DFT results

According to r2SCAN+rVV10, an iron dopant on a molybdenum site in orthorhombic MoNiRuW in Pmm2 (site fraction 1/8) has a density of states within about 0.4 eV of the Fermi energy of 0.915 states/eV per atom.

According to r2SCAN+rVV10, Sc3FeGa3Sn2 in P-62m has a density of states within about 0.4 eV of the Fermi energy of 0.346 states/eV per atom.

At the DFT-PBEsol level, a neutral vacancy on the bismuth sublattice (site 1 of 3) in tetragonal Ag$_3$Ba$_2$Bi$_4$Y in P$\bar{4}$m2 (30-atom supercell) shows a density of states within about 0.4 eV of the Fermi energy of 0.459 states/eV per atom.

According to DFT-PBEsol, hexagonal ordered Mo$_{0.5}$W$_{0.5}$Pt$_2$ in P6/mmm has a density of states within about 0.4 eV of the Fermi energy of 0.763 states/eV per atom and a MoPt$_2$–WPt$_2$ mixing energy (P6/mmm endmembers as reference) of -2.266 meV atom⁻¹.

According to AM05, an indium dopant on a gallium site in tetragonal ClGa$_4$La$_3$ in I4/mcm (site fraction 1/16) has a density of states within about 0.4 eV of the Fermi energy of 0.418 states/eV per atom.

At the DFT-r2SCAN level, orthorhombic Ge$_3$Pt$_4$TaY$_2$ in C222 shows a density of states within about 0.4 eV of the Fermi energy of 0.530 states/eV per atom.

According to TM, a germanium dopant on a carbon site (site 1 of 3) in monoclinic C$_5$Zr$_6$ in C2/m (site fraction 1/15) has a density of states within about 0.4 eV of the Fermi energy of 0.295 states/eV per atom.

At the SOGGA level, monoclinic Mg$_3$Ni$_4$P$_4$ in C2/m shows a density of states within about 0.4 eV of the Fermi energy of 0.423 states/eV per atom.

According to DFT-r2SCAN, a neutral interstitial oxygen atom in hexagonal La$_6$RhZn$_2$ in P$\bar{6}$2m (27-atom supercell) has a density of states within about 0.4 eV of the Fermi energy of 1.065 states/eV per atom.

According to DFT-HSE06, a neutral Hf vacancy (site 4 of 4) in Hf8Al4CN3 in P-3m1 (48-atom cell) has a density of states within about 0.4 eV of the Fermi energy of 0.274 states/eV per atom.

According to r2SCAN-L, neutral interstitial calcium in tetragonal Au$_5$Ca$_8$Pd in I$\bar{4}$ (28-atom supercell) has a density of states within about 0.4 eV of the Fermi energy of 0.573 states/eV per atom.

At the DFT-r2SCAN level, C15 Bi$_2$Rb (remark: doubtful: the k-mesh, or the interpolation on it, may be too coarse) shows a density of states within about 0.4 eV of the Fermi energy of 0.269 states/eV per atom.

According to BEEF-vdW, Ru2Co3 in P3m1 has a density of states within about 0.4 eV of the Fermi energy of 1.082 states/eV per atom, a spin polarization near E$_F$ of -24.84 % and a maximum local spin moment of 1.666 Bohr magnetons.

According to r2SCAN+SOC, monoclinic La$_5$Mg$_6$Sr in C2/m has a density of states within about 0.4 eV of the Fermi energy of 0.997 states/eV per atom.

According to SCAN+rVV10, a silicon dopant on a carbon site (next to 3 Ta and 3 Zr) in trigonal C$_2$NTaZr$_2$ in P3m1 (site fraction 1/8) has a density of states within about 0.4 eV of the Fermi energy of 0.233 states/eV per atom.

According to rev-vdW-DF2, rhombohedral ordered W$_{1.5}$Mo$_{1.5}$Al in R32 has a density of states within about 0.4 eV of the Fermi energy of 0.409 states/eV per atom.

At the AM05 level, a platinum dopant on a palladium site (site 2 of 3) in orthorhombic Ba$_2$Bi$_3$Pd$_4$Sb in C222 (site fraction 1/12) shows a density of states within about 0.4 eV of the Fermi energy of 0.509 states/eV per atom.

At the DFT-r2SCAN level, tetragonal Al$_3$Au$_4$La$_2$Si in P$\bar{4}$m2 shows a density of states within about 0.4 eV of the Fermi energy of 0.467 states/eV per atom.

At the DFT-HSE06 level, a neutral vacancy on the yttrium sublattice in tetragonal AuY$_2$Zn$_7$ in P$\bar{4}$m2 (30-atom supercell) shows a density of states within about 0.4 eV of the Fermi energy of 0.443 states/eV per atom.

According to DFT-r2SCAN, a neutral vacancy on the yttrium sublattice (16-fold site) in triclinic RhSi$_3$Y$_3$ in P$\bar{1}$ (28-atom supercell) has a density of states within about 0.4 eV of the Fermi energy of 0.558 states/eV per atom.

At the r2SCAN+SOC level, rhombohedral C$_3$Nb$_5$Ta in R3 shows a density of states within about 0.4 eV of the Fermi energy of 0.365 states/eV per atom.

According to DFT-HSE06, a substitutional tantalum impurity in Pd (x_Ta = 6.25%) has a density of states within about 0.4 eV of the Fermi energy of 0.883 states/eV per atom.

At the DFT-HSE06 level, a phosphorus dopant on a selenium site (next to 2 Cu and 2 Rh) in monoclinic Cu$_2$RhSe$_4$ in P2/m (site fraction 1/16) shows a density of states within about 0.4 eV of the Fermi energy of 0.279 states/eV per atom.

At the DFT-r2SCAN level, an iron dopant on a niobium site in A15 GeNb$_3$ in Pm$\bar{3}$n (site fraction 1/24) shows a density of states within about 0.4 eV of the Fermi energy of 0.948 states/eV per atom.